DFT results

r2SCAN-D4//ωB97X-D3(BJ) run on splitting of a free SF₂Cl molecule into neutral SFCl and F fragments (remark: not checked against measurements) finished: bond dissociation energy at 0 K = 2.53 eV